First-principles data

Within r2SCAN meta-GGA, tetragonal Co4RuGa5 [P4/mmm, no. 123] is found to have a field gradient Vzz (Ru) of -3.83 ×10²¹ V/m², a field gradient's asymmetry (Ru) of 0.82, a quadrupole coupling size (Ru) of 42.6 MHz and a highest NQR line (Ru) of 11.6 MHz.